crystal	space group	theory	remark	DFT-RPBE adsorption energy of OH relative to that of CO [eV]
Mg₁₄Rh₆IrCu₂₁	R3̄, rhombohedral	RPBE	+0.67 eV on another face	1.77